crystal & space group & system & measured & method & remark & work function φ [eV] \\
\hline
(11-20)-oriented PdNiBi2 surface & P-3m1, trigonal & thickness t = 6.4 Å & - & PBE & - & 4.38 \\
(11-20)-oriented AgIn surface & P3m1, trigonal & thickness t = 9.4 Å & - & PBEsol & - & 3.95 \\
WSTe & P63mc, hexagonal & freestanding sheet, 3-layer-thick film & - & LDA & doubtful & 3.32 \\
Hf3TiC2N2 & P4mm & (110) surface, 9.1 Å film & - & vdW-DF-C09 & - & 3.05 \\
(10-10)-oriented Sn3STe2 surface & P-3m1, trigonal & thickness t = 11.2 Å & - & r2SCAN & - & 4.34 \\
InGaN2 & R-3m & (11-20) surface, 4.7 Å film & - & PBEsol & - & 4.76 \\
lautite (CuAsS) & Pnma, orthorhombic & (001)-oriented surface, thickness t = 10.7 Å & - & r2SCAN & - & 4.99 \\
GdS & Fm-3m & (110) surface, 7.8 Å film & - & PBEsol & not the ground state & 2.77 \\
ordered In0.5Ga0.5Se & - & Pb incorporated on the In sublattice (Pb(In)) in a sheet, 1 out of 9 & - & PBE & doubtful & 4.72 \\
VS2 & P-3m1, trigonal & freestanding sheet, 3-layer-thick film & - & LDA & - & 5.77 \\
SiC & Ama2 & (100) surface, 7.2 Å film & SiC (hexagonal, P63mc): work function 4.4 eV (300 K) & r2SCAN & - & 4.71 \\
HfSiTe & - & I incorporated on the Te sublattice (I(Te)) in a sheet, in-plane biaxial strain ε = +0.5%, substitution fraction 1/8 & - & PBEsol & doubtful & 4.63 \\